a (001)-oriented Ta3Ge2Si4 surface [C2, monoclinic] (13.3 Å slab) was studied in PBE, where its D(E) averaged from about 0.2 eV below to about 0.2 eV above EF equals 0.648 states/eV per atom.

A slab model of the (11-20) surface of GaAlPSb (slab thickness of about 8 Å, indexed in the ordered cell, Sb atoms nearest the surface replaced with N) was studied in PBE, where its CBM depth below vacuum equals 3.94 eV.